compound  symmetry  functional  formation energy [eV per atom]
Ag3Pb  Fm-3m  SevenNet-l3i5 (machine-learned potential)  0.08